Computed values

AgHg2InTe4 [#121], at 300 kelvin | r2SCAN+rVV10 | frequency below which heat is carried (50%) 19 cm-1 | frequency below which heat is carried (90%) 75 cm-1
CrPSe4 [#12], at 600 kelvin | r2SCAN+rVV10 | frequency below which heat is carried (50%) 36 cm-1 | frequency below which heat is carried (90%) 93 cm-1
AlSiAsS [#156], at 600 kelvin | r2SCAN+rVV10 | frequency below which heat is carried (50%) 70 cm-1 | frequency below which heat is carried (90%) 138 cm-1
rock-salt calcium telluride, at 300 kelvin | r2SCAN+rVV10 | frequency below which heat is carried (50%) 51 cm-1 | frequency below which heat is carried (90%) 92 cm-1
ZrRuIrGa [#216], at 300 kelvin | r2SCAN meta-GGA | frequency below which heat is carried (50%) 85 cm-1 | frequency below which heat is carried (90%) 167 cm-1
ordered Sn0.25Ge0.75S [#6], at 600 kelvin | r2SCAN+rVV10 | frequency below which heat is carried (50%) 51 cm-1 | frequency below which heat is carried (90%) 119 cm-1
AuO [#15], at 600 kelvin | r2SCAN meta-GGA | frequency below which heat is carried (50%) 66 cm-1 | frequency below which heat is carried (90%) 169 cm-1
ordered ZnSe0.2S0.8 [#156], at 600 kelvin | r2SCAN meta-GGA | frequency below which heat is carried (50%) 48 cm-1 | frequency below which heat is carried (90%) 99 cm-1